With DFT-r2SCAN, we obtain for Cs2MnCl6 [Fm-3m, cubic] a total magnetic moment per atom of 0.33 μB/atom.
With DFT-HSE06, we obtain for the (11-20) surface of MnHgSe2 [R-3m] (10.0 Å film) a total magnetic moment per atom of 0.80 μB/atom.
With DFT-r2SCAN, we obtain for the Fe6Co(110) surface [I4/mmm, tetragonal] (4.0-Å-thick slab) a total magnetic moment per atom of 2.71 μB/atom.
Calculations on CoPd2 [Immm, orthorhombic] with OFR2 yield a total magnetic moment per atom of 0.89 μB/atom.
Calculations on AlFeNi2C [P4/mmm, tetragonal] with DFT-PBEsol yield a total magnetic moment per atom of 0.16 μB/atom.
Calculations on the TaFe2Pt(100) surface [I-4m2, tetragonal] (3.7-Å-thick slab) with optB88-vdW yield a total magnetic moment per atom of 0.96 μB/atom.
Calculations on the (10-10) surface of Fe2Co2PtNi [P-3m1] (3.5 Å film) with HSEsol yield a total magnetic moment per atom of 1.98 μB/atom.
With DFT-r2SCAN, we obtain for Ba2Cu2Cr2Te5S [Pm, monoclinic] a total magnetic moment per atom of 0.50 μB/atom.
Calculations on Cs2CuMnI6 [I4/mmm] with TM yield a total magnetic moment per atom of 0.40 μB/atom.
With DFT-HSE06, we obtain for Ruddlesden–Popper NaPrTiO4 a total magnetic moment per atom of 0.29 μB/atom.
With DFT-r2SCAN, we obtain for the (11-20) surface of NaLiCuF6 [P312] (10.1 Å film) a total magnetic moment per atom of 0.18 μB/atom.
With DFT-HSE06, we obtain for the (110) surface of Fe2PtPd [P4/mmm] (7.6 Å film) (remark: doubtful: the run may have ended in a false, metastable or unconverged electronic or spin state) a total magnetic moment per atom of 1.86 μB/atom.
Calculations on the MnCo3Al4(110) surface [P4/mmm, tetragonal] (10.0-Å-thick slab) with DFT-PBEsol yield a total magnetic moment per atom of 0.28 μB/atom.
Calculations on Mn2Pd6Ag [C2/m, monoclinic] with WC (remark: not the ground state) yield a total magnetic moment per atom of 1.05 μB/atom.
Calculations on GdTlSe2 [R-3m, rhombohedral] with DFT-HSE06 yield a total magnetic moment per atom of 1.75 μB/atom.
With DFT-HSE06, we obtain for the SrMnSb2(101) surface [P4/nmm, tetragonal] (8.1-Å-thick slab) (remark: not the ground state) a total magnetic moment per atom of 0.89 μB/atom.